Calculated properties

According to SCAN+rVV10, CuAgB2C8N8 [F-43m] (remark: doubtful: the cell and its end members may not have kept one structure) has a mixing enthalpy with respect to P-43m CuBC4N4 and P-43m AgBC4N4 of 23.90 meV/atom.